r2SCAN+rVV10 gives the band of the O-H stretch of hydrogen-bonded OH bonded to two Hf (one mode per cell) at the reacting site before the step O-H* + O-HfCl3* → (O)2HfCl2* + HCl (earlier: HfCl4 binds at O-H and loses Cl as HCl) on amorphous HfO2 with 6.7 OH per nm² (1.2 nm² cell) (remark: not checked against measurements; one small patch, and a learned potential made the glass) an integrated IR absorption intensity per cell, polarised along the surface normal of 300 km/mol. HSE06 on r2SCAN geometries predicts that Pd_Ge at the perfect screw dislocation in germanium (Ge) [#227] (Burgers vector 1/2⟨110⟩, line along ⟨110⟩, core structure: glide set, reconstructed with a double period, one defect per 16.1 Å of line) (remark: the same calculation in r2SCAN missed its lab check in Si; an electronic state is unsure) has an E<sub>b</sub> to the dislocation (q = 0, E<sub>b</sub> > 0 attractive) of 1.56 eV. r2SCAN meta-GGA predicts that a Ga vacancy with added H near the interface of Al2SiO5 on GaN(0001) (3.5 Å into the GaN from interface 1, the Ga face, (0001), of GaN against Al2SiO5) (remark: one site in one model; a metastable level in HSE06; the same calculation in HSE06 missed its lab check) has an ε(0/-1) − E<sub>VBM</sub>, GaN of 0.86 eV. r2SCAN with half a core hole predicts that an O atom (neighbours Ga at 1.84 Å (which has 5 O), Zn at 1.90 Å (4 O), Zn at 1.93 Å (3 O)) in Ga-Zn-O in the amorphous phase (Ga:Zn at. ratio 2:1) (non-defective cell, melt-quench realization 8, spectrum broadened by 1 eV, photon energies calibrated using the experimental ZnO peak) (remark: such values missed their lab check; a learned potential made the glass) has a leading-edge position of the O K-edge XAS at σ<sub>abs</sub> = 0.25 Mb of 532.00 eV, an O K-edge XAS centroid (528–548 eV) of 539.21 eV, an energy position of peak 1 of 2 in the O K-edge X-ray absorption near-edge structure of 537.4 eV and an O K-edge XAS peak position (peak 2 of 2) of 546.9 eV. r2SCAN meta-GGA predicts that AlSb (F-43m) with Si on 3.12% of the Sb sites (5.4×10²⁰ cm⁻³) (periodic array of neutral dopants, at the undoped r2SCAN+rVV10 lattice, no spin-orbit coupling) (remark: not checked against measurements) has a valence band maximum relative to the Fermi level of 0.171 eV and a conduction band minimum relative to the Fermi level of 1.613 eV. PBEsol on r2SCAN geometries gives a neutral Nb vacancy (V<sub>Nb</sub>) in niobium disilicide (NbSi<sub>2</sub>) [#180] (remark: not checked against measurements) an E<sub>f</sub> (bulk Nb reference) of 3.84 eV. r2SCAN with HSE06 band edges gives substitutional Gd on the Zn site (Gd<sub>Zn</sub>) in ordered Mg<sub>0.5</sub>Zn<sub>0.5</sub>O [#26] (ordered alloy, under the most favorable growth conditions for the defect, Δμ_Gd = -4.45 eV and Δμ_Zn = 0 eV relative to the elemental phases) (remark: the host itself is unstable; the chemical potentials are unsure; the guest's 4f shell is frozen; not checked against measurements) a formation energy E<sub>f</sub> of the defect with charge +1 for a Fermi level at the top of the valence band of -1.80 eV and a ΔH<sub>f</sub> (E<sub>F</sub> = E<sub>VBM</sub> + E<sub>g</sub>/2) of 0.13 eV. HSE06 ΔSCF on r2SCAN+rVV10 geometries gives a C atom (bonded to 3 H and C; one of 3 alike) of intact adsorbed GaEt3 on Si(100)-2×1 surface saturated with H–Si–Si–NH<sub>2</sub> dimers, all oriented the same way within a row (surface coverage 0.85 nm⁻²) (remark: not checked against measurements) a C 1s binding energy shift relative to C bonded to 3 H and C in gas-phase GaEt3 of -1.84 eV.